At the DFT-PBEsol level, neutral Vac_{Sb} (next to 3 Al and 1 Ga) in hexagonal Ga2AlSb3 in P63mc (36-atom host supercell, chemical potentials taken from the elemental phases) (remark: doubtful: this method may have relaxed the cell to another structure than the given one) shows a formation energy E_f of 3.06 eV.